adsorbed HCOO on Ir(211) bearing 1.6 preadsorbed 1,1,1,5,5,5-hexafluoroacetylacetonate (hfac) groups per nm², 1.82 nm² cell, hfac: hexafluoroacetylacetonate / optB88-vdW//rev-vdW-DF2 (remark: the same calculation in rev-vdW-DF2 missed its lab check on clean surfaces; the clean surface's cell may differ in width) / change in adsorbate binding energy from the clean surface (positive = weakened, negative = strengthened) 0.00 eV
CH2CH2I adsorbed on Cl-precovered Mo(110) with 8.9 Cl atoms per nm², 1.12 nm² cell / RPBE//rev-vdW-DF2 (remark: the same calculation in rev-vdW-DF2 missed its lab check on clean surfaces; the layer rearranges into a higher form than its reference, and a lower one may exist; an adsorbed state may be short-lived) / change in adsorbate binding energy from the clean surface (positive = weakened, negative = strengthened) 1.98 eV
atomic H adsorbed on Ru(10-15) precovered with 1.8 chd per nm², 1.69 nm² cell, chd: 1,3-cyclohexadiene / RPBE//rev-vdW-DF2 (remark: the same calculation in rev-vdW-DF2 missed its lab check on clean surfaces; the clean surface's cell may differ in width) / change in adsorbate binding energy from the clean surface (positive = weakened, negative = strengthened) 0.03 eV
RhCp(CO)2 adsorbed on Rh(211) precovered with 1.7 (Cp) per nm², 1.78 nm² cell / optB88-vdW//rev-vdW-DF2 (remark: the same calculation in rev-vdW-DF2 missed its lab check on clean surfaces; the layer rearranges into a higher form than its reference, and a lower one may exist; an adsorbate's ring lies on the surface, and has nearly left its metal; a bond is so stretched that an adsorbate may be little more than its pieces; it may split as it lands; the search may have missed a lower arrangement of the layer) / change in adsorbate binding energy from the clean surface (positive = weakened, negative = strengthened) 0.64 eV